Computed values

According to PBEsol, Si: silicon with 2 C and 1 O added, and 1 Si removed, structure 24a5d3 has an energy change from the start of -0.92 eV. At the PBEsol level, HfO2: monoclinic HfO2 with 2 F and 1 Ti added, and 1 Hf and 1 O removed, structure 5f783a shows an energy change from the start of 0.03 eV.